We ran r²SCAN on ordered KTlSe1.5S0.5 (Fmm2, No. 42) and found that its mean electronic relative permittivity is 6.292 and its long-wavelength refractive index (mean over directions) is 2.508.